[DFT-PBEsol] thallium(I) oxide, atomically thin sheet: IP = 4.85 eV
[hybrid DFT (HSE06)] Cu₃BrI₂(100) (space group Imm2), 8.5 Å film: IP = 5.79 eV